Computed values

ZrHf3Si4 (Cmc21), Cmc21 order with 50% unlike pairs
functional: DFT (LDA)
remark: doubtful: it includes the strain energy of another functional's geometry
relative energy taking the Cmc21 atomic ordering with 40% unlike-species pairs as zero: 0.293 meV/atom